{"formula": "Sr2RhHfO6", "sg": "P21/c, No. 14", "case": "neutral oxygen vacancy (V_O), μ_O at the O-rich limit", "xc": "DFT-r2SCAN", "E_form [eV]": 3.4}
{"formula": "Ba2ZnS3", "sg": "Pnma, No. 62", "case": "neutral zinc vacancy (V_Zn), μ_Zn at the Zn-rich limit", "xc": "DFT-r2SCAN", "E_form [eV]": 3.4}
{"formula": "Sr3LaNb3O12", "sg": "R3, No. 146", "case": "neutral niobium vacancy (V_Nb), μ_Nb at the Nb-rich limit", "xc": "DFT-r2SCAN", "E_form [eV]": 12.6}
{"formula": "Ba2TeSe3", "sg": "Immm", "case": "neutral Se vacancy, Se-rich", "xc": "r2SCAN+rVV10", "E_form [eV]": 0.9}
{"formula": "Cs2BiSb2", "sg": "Fmmm, No. 69", "case": "neutral bismuth vacancy (V_Bi), μ_Bi at the Bi-rich limit", "xc": "r2SCAN+rVV10", "E_form [eV]": 0.6}
{"formula": "Ni2GaO4", "sg": "Fd-3m", "case": "neutral O vacancy, O-rich", "xc": "DFT-r2SCAN", "E_form [eV]": 3.1}
{"formula": "kesterite Cu2ZnGeTe4", "case": "neutral tellurium vacancy (V_Te), μ_Te at the Te-rich limit", "xc": "r2SCAN+rVV10", "E_form [eV]": 2.1}
{"formula": "Ba2CuScO4", "sg": "P4/mmm, No. 123", "case": "neutral oxygen vacancy (V_O), μ_O at the O-rich limit", "xc": "DFT-HSE06", "E_form [eV]": 4.6}
{"formula": "LaPt3Al2", "sg": "P6/mmm, No. 191", "case": "neutral aluminum vacancy (V_Al), μ_Al at the Al-rich limit", "xc": "DFT-r2SCAN", "E_form [eV]": 1.9}
{"formula": "ordered MgSe0.5S0.5", "sg": "P-4m2, No. 115", "case": "neutral magnesium vacancy (V_Mg), μ_Mg at the Mg-rich limit", "xc": "r2SCAN+rVV10", "E_form [eV]": 6.0}
{"formula": "Zr2AlN", "sg": "P63/mmc", "case": "neutral N vacancy, N-rich", "xc": "DFT-r2SCAN", "E_form [eV]": 4.8}
{"formula": "scheelite-type BaWO4", "case": "neutral oxygen vacancy (V_O), μ_O at the O-rich limit", "xc": "DFT-r2SCAN", "E_form [eV]": 5.5}
{"formula": "LaMnO3", "sg": "Pnma", "case": "neutral O vacancy, O-rich", "xc": "DFT-r2SCAN", "E_form [eV]": 4.7}
{"formula": "AgInTeSe", "sg": "I212121", "case": "neutral Se vacancy, Se-rich", "xc": "r2SCAN+rVV10", "E_form [eV]": 2.2}
{"formula": "Sc4N2S3", "sg": "C2/m, No. 12", "case": "neutral nitrogen vacancy (V_N), μ_N at the N-rich limit", "xc": "DFT-r2SCAN", "E_form [eV]": 3.6}
{"formula": "ordered Cd0.25Zn0.75Te", "sg": "R3m, No. 160", "case": "neutral tellurium vacancy (V_Te), μ_Te at the Te-rich limit", "xc": "r2SCAN+rVV10", "E_form [eV]": 1.7}